A surface Rh atom (bonded to H and 9 Rh; level with the adsorbate-free surface's top heavy atom; one of 7 alike) beside the adsorbed product of the step SiH3* → SiH2* + H* (earlier: SiH4 dissociates at its bond to H) on bare Rh(111) (coverage 1.01 per nm²) was studied in r2SCAN+rVV10 (remark: two H had left the Si atom beforehand, which the equation doesn't show; the product may have lower forms), where its bond length Rh-H equals 1.86 Å, its shortest bond length Rh-Rh equals 2.61 Å and its longest bond length Rh-Rh equals 2.73 Å.